First-principles data

## In₄Al₂SbAs₅ (space group P3m1, #156)
WC results
calculated bandgap energy: 0.00 eV

## Na₂ZrSeO₆ (space group R3̄, #148), -2% (0001) biaxial strain
HSE06 results
calculated bandgap energy: 3.97 eV

## In₄BAs₃Sb₂ (space group R3m, #160)
BEEF-vdW results
calculated bandgap energy: 0.00 eV

## CSe₂ (space group P4₂/mnm, #136), at 3 gigapascals
HSE06 results
calculated bandgap energy: 1.96 eV